Calculations on self-diffusion of Al along the fcc Al Σ5 (310)[001] symmetric tilt grain boundary with r2SCAN (remark: this method missed its lab check) yield an Al vacancy migration energy along [001] of 0.38 eV, an Al vacancy migration energy along [1$\bar{3}$0] of 0.49 eV, an aluminum self-interstitial migration barrier, [001] direction of 0.22 eV and an aluminum self-interstitial migration barrier, [1$\bar{3}$0] direction of 0.55 eV.